Calculated properties

Crystal; Space group; Method; Formation energy [eV per atom]
NaAuTe₂; No. 127; HSEsol; -0.4
Rb2LiDyCl6; I4/m; r2SCAN+rVV10; -2.5
CaCo₂O₆; No. 162; DFT (r2SCAN); -1.4
Cr₂F₅; No. 69; DFT (PBE); -2.5
CrOF2; C2/c; r2SCAN+U+rVV10; -2.4
GdLuMn₂I; No. 186; r2SCAN+rVV10; -0.4
GdZnGa; No. 194; DFT (r2SCAN); -0.6
Cr₂O₃(AsO₄); No. 1; r2SCAN+U; -1.7